NaLiSe<sub>2</sub> (P6<sub>3</sub>/mmc) by PET-OMat-S (machine-learned potential) (remark: without LO-TO splitting) → ω<sub>max</sub>(Γ) 223 1/cm
MgZnCr<sub>3</sub>O<sub>8</sub> (P6<sub>3</sub>mc) by PBE+U → formation energy from the elements -2.15 eV per atom
WMo3S8 (Imm2), -0.8% biaxial strain in the (010) plane by vdW-DF-cx (remark: doubtful) → average electron effective mass 0.53 m0
GaBNP (P3m1) by SCAN → DOS near E<sub>F</sub> (about ±0.2 eV) 0.210 states/eV per atom